Simulation summary

[PBEsol+DMFT] Fe6Si6Y (P6/mmm), (10-11) facet, 3.7 Å film: theoretical bandgap energy = 0.00 eV